DFT results

According to HSE06 hybrid DFT, AuYTe2 (space group R-3m) has a computed band gap of 1.64 eV.
At the MACE-MPA-0 (machine-learned potential) level, CaYPdAg (space group F-43m) (remark: without LO-TO splitting) shows a highest zone-center phonon frequency of 166 cm-1.